According to r²SCAN+rVV10, O/TiN(100) with 8.4 O atoms nm⁻² adsorbed on the originally clean surface (0.71 nm^2 surface supercell) (remark: a rebuilt layer, which a real surface needn't reach; from a provisional projection; the slab may be too thin) has a mean pre-modification ICOHP of the unbroken back bonds to N for a lifted surface Ti atom that binds 4 added O of -3.41 eV and an ICOHP_avg of retained Ti–N back bonds following the modification step (lifted surface Ti coordinated by 4 introduced O) of -5.22 eV.
According to r²SCAN+rVV10, GaN(10-10), starting from the clean surface, with 1.0 N per nm² each exchanged for 3 Cl (0.99 nm^2 surface supercell) (remark: from a provisional projection) has an ICOHP_avg,before of retained Ga–N back bonds for surface Ga that ends up bonded to 1 added Cl of -5.96 eV and an average Ga-N back-bond ICOHP after surface modification (unbroken bonds, surface Ga with 1 added Cl) of -5.68 eV.
At the r²SCAN+rVV10 level, β-Si3N4(0001) (6.0 OH/nm², 6.0 NH/nm²) after Cl substitution of 4.0 OH/nm² (1.50 nm^2 surface supercell) (remark: from a provisional projection; the starting surface has a lower form) shows an ICOHP_avg,before of retained Si–N back bonds for surface Si that ends up bonded to 1 added Cl of -8.18 eV and an average Si-N back-bond ICOHP after surface modification (unbroken bonds, surface Si with 1 added Cl) of -8.18 eV.
At the r²SCAN+rVV10 level, initially clean AlN(10-10) with 6.5 adsorbed HBr molecules per nm² (0.93 nm^2 surface supercell) (remark: from a provisional projection) shows an ICOHP_avg,before of retained Al–N back bonds for surface Al that ends up bonded to 1 added Br of -6.41 eV and an average Al-N back-bond ICOHP after surface modification (unbroken bonds, surface Al with 1 added Br) of -5.31 eV.